Computed values

Formula	Symmetry	Theory	Remark	Result
HfGe2	Cmcm	DFT (r2SCAN)	-	elongation of the equilibrium shape 1.07; flatness of the equilibrium shape 1.221; share of the equilibrium shape on its main form of face 29 %; mean surface energy of the equilibrium shape 1.19 J/m²; formation energy of a 5 nm particle -0.311 eV per atom; sphericity of the equilibrium shape 0.94
alpha-Zn3P2	P4_2/nmc, #137	r2SCAN+rVV10	-	elongation of the equilibrium shape 1; flatness of the equilibrium shape 1.02; share of the equilibrium shape on its main form of face 97 %; mean surface energy of the equilibrium shape 0.59 J/m²; formation energy of a 5 nm particle -0.164 eV per atom; sphericity of the equilibrium shape 0.86
Ag1 P1 S1	Pnma, #62	DFT (r2SCAN)	-	elongation of the equilibrium shape 1.2; flatness of the equilibrium shape 1.197; share of the equilibrium shape on its main form of face 37 %; mean surface energy of the equilibrium shape 0.35 J/m²; formation energy of a 5 nm particle -0.099 eV per atom; sphericity of the equilibrium shape 0.88
BaAg2GeS4	I-42m	r2SCAN+rVV10	-	elongation of the equilibrium shape 1; flatness of the equilibrium shape 1.01; share of the equilibrium shape on its main form of face 39 %; mean surface energy of the equilibrium shape 0.55 J/m²; formation energy of a 5 nm particle -0.830 eV per atom; sphericity of the equilibrium shape 0.91
Gd1 I1 Te1	Pmmn, #59	r2SCAN+rVV10	-	elongation of the equilibrium shape 1.589; flatness of the equilibrium shape 3.24; share of the equilibrium shape on its main form of face 59 %; mean surface energy of the equilibrium shape 0.23 J/m²; formation energy of a 5 nm particle -1.516 eV per atom; sphericity of the equilibrium shape 0.67
Be1 Ce2 Rh6	Fm-3m, #225	DFT (r2SCAN)	-	elongation of the equilibrium shape 1; flatness of the equilibrium shape 1; mean surface energy of the equilibrium shape 1.846 J/m²; formation energy of a 5 nm particle -0.483 eV per atom; sphericity of the equilibrium shape 0.97
Nd4AsTe3	Cmmm	r2SCAN+rVV10	-	elongation of the equilibrium shape 1.04; flatness of the equilibrium shape 1.017; share of the equilibrium shape on its main form of face 68 %; mean surface energy of the equilibrium shape 0.66 J/m²; formation energy of a 5 nm particle -1.572 eV per atom; sphericity of the equilibrium shape 0.81
C1 V2	P-3m1, #164	DFT (r2SCAN)	-	elongation of the equilibrium shape 1; flatness of the equilibrium shape 1.044; share of the equilibrium shape on its main form of face 63 %; mean surface energy of the equilibrium shape 2.82 J/m²; formation energy of a 5 nm particle -0.307 eV per atom; sphericity of the equilibrium shape 0.90
La2Ni4ZnSi3	P-4m2	DFT (r2SCAN)	-	elongation of the equilibrium shape 1; flatness of the equilibrium shape 1.05; share of the equilibrium shape on its main form of face 43.7 %; mean surface energy of the equilibrium shape 1.33 J/m²; formation energy of a 5 nm particle -0.509 eV per atom; sphericity of the equilibrium shape 0.95
antiperovskite Ca3SbN	-	DFT (r2SCAN)	-	elongation of the equilibrium shape 1; flatness of the equilibrium shape 1; mean surface energy of the equilibrium shape 1.04 J/m²; formation energy of a 5 nm particle -1.117 eV per atom; sphericity of the equilibrium shape 0.98
BaAu2F8	I-4	DFT (r2SCAN)	with most of the surface rearranged	elongation of the equilibrium shape 1.03; flatness of the equilibrium shape 1; share of the equilibrium shape on its main form of face 44 %; mean surface energy of the equilibrium shape 0.303 J/m²; formation energy of a 5 nm particle -2.064 eV per atom
Mn1 Pd4	Cmmm, #65	DFT (r2SCAN)	-	elongation of the equilibrium shape 1; flatness of the equilibrium shape 1.06; mean surface energy of the equilibrium shape 1.588 J/m²; formation energy of a 5 nm particle -0.115 eV per atom; sphericity of the equilibrium shape 0.93
Co2 In4 Sc5	Pbam, #55	DFT (r2SCAN)	-	elongation of the equilibrium shape 1.04; flatness of the equilibrium shape 1.024; share of the equilibrium shape on its main form of face 16 %; mean surface energy of the equilibrium shape 1.34 J/m²; formation energy of a 5 nm particle -0.280 eV per atom; sphericity of the equilibrium shape 0.96
C5 Nb1 Zr5	C2/m, #12	DFT (r2SCAN)	-	elongation of the equilibrium shape 1.07; flatness of the equilibrium shape 1.07; share of the equilibrium shape on its main form of face 36 %; mean surface energy of the equilibrium shape 1.69 J/m²; formation energy of a 5 nm particle -0.651 eV per atom; sphericity of the equilibrium shape 0.81
X1-La2SiO5	-	DFT (r2SCAN)	-	elongation of the equilibrium shape 1.1; flatness of the equilibrium shape 1.12; share of the equilibrium shape on its main form of face 25 %; mean surface energy of the equilibrium shape 0.911 J/m²; formation energy of a 5 nm particle -3.494 eV per atom; sphericity of the equilibrium shape 0.91
Hf3 Se4	P6_3/m, #176	r2SCAN+rVV10	-	elongation of the equilibrium shape 1.13; flatness of the equilibrium shape 1; share of the equilibrium shape on its main form of face 49 %; mean surface energy of the equilibrium shape 0.91 J/m²; formation energy of a 5 nm particle -1.215 eV per atom; sphericity of the equilibrium shape 0.96
Au1 Ir2 Y5	I4/mcm, #140	DFT (r2SCAN)	-	elongation of the equilibrium shape 1; flatness of the equilibrium shape 1.29; share of the equilibrium shape on its main form of face 22 %; mean surface energy of the equilibrium shape 1.11 J/m²; formation energy of a 5 nm particle -0.598 eV per atom; sphericity of the equilibrium shape 0.95
Ge1 S4 Y5	I4/m, #87	r2SCAN+rVV10	-	elongation of the equilibrium shape 1; flatness of the equilibrium shape 1.01; mean surface energy of the equilibrium shape 0.904 J/m²; formation energy of a 5 nm particle -1.938 eV per atom; sphericity of the equilibrium shape 0.82
CsK2BS3	Pmmn	r2SCAN+rVV10	-	elongation of the equilibrium shape 1.187; flatness of the equilibrium shape 1.19; share of the equilibrium shape on its main form of face 52 %; mean surface energy of the equilibrium shape 0.27 J/m²; formation energy of a 5 nm particle -1.136 eV per atom
Al4 As1 Bi3	I-42m, #121	r2SCAN+rVV10	-	elongation of the equilibrium shape 1.04; flatness of the equilibrium shape 1; share of the equilibrium shape on its main form of face 56 %; mean surface energy of the equilibrium shape 0.658 J/m²; formation energy of a 5 nm particle 0.047 eV per atom; sphericity of the equilibrium shape 0.94
Ba4 Nb14 O23	Cmmm, #65	DFT (r2SCAN)	-	elongation of the equilibrium shape 1.22; flatness of the equilibrium shape 1.26; share of the equilibrium shape on its main form of face 26.7 %; mean surface energy of the equilibrium shape 1.21 J/m²; formation energy of a 5 nm particle -2.609 eV per atom; sphericity of the equilibrium shape 0.86
Sb1 Se1 Tb2	Pmmn, #59	r2SCAN+rVV10	-	elongation of the equilibrium shape 1; flatness of the equilibrium shape 1.024; mean surface energy of the equilibrium shape 0.71 J/m²; formation energy of a 5 nm particle -1.574 eV per atom; sphericity of the equilibrium shape 0.81
Sr2TaN3	C2/c	DFT (r2SCAN)	-	elongation of the equilibrium shape 1.21; flatness of the equilibrium shape 1.24; share of the equilibrium shape on its main form of face 39 %; mean surface energy of the equilibrium shape 0.985 J/m²; formation energy of a 5 nm particle -1.203 eV per atom; sphericity of the equilibrium shape 0.85
As1 Sb3 Te3	R-3m, #166	r2SCAN+rVV10	-	elongation of the equilibrium shape 1; flatness of the equilibrium shape 2.36; share of the equilibrium shape on its main form of face 47 %; mean surface energy of the equilibrium shape 0.29 J/m²; formation energy of a 5 nm particle 0.011 eV per atom; sphericity of the equilibrium shape 0.812